Calculated properties

1. TbMg (100) (Pm3̄m) deposited on Sc₂Si₂O₇ (110) (C2/m): r²SCAN+rVV10 shortest distance across 2.25 Å, interface dipole -0.07 eV